DFT results

amorphous InGaZnO4 cooled from the melt at 270 K/ps, Ga atom (bonded to 4 O; 2.55 Å from the defect) at interstitial H (charge -1; as a hydroxyl; nearest metals Zn at 2.4 Å, Ga at 2.4 Å, Ga at 2.5 Å, In at 2.7 Å and Zn at 2.7 Å) by LAK on r2SCAN geometries (remark: such values missed their lab check; a learned potential made the glass; the structure isn't a minimum in HSE06; it may ionize in a larger cell; metals trap two of the electrons, and in HSE06 such forms are almost never as stable as charge +1) => quadrupole coupling C_Q of ⁷¹Ga 16.8 MHz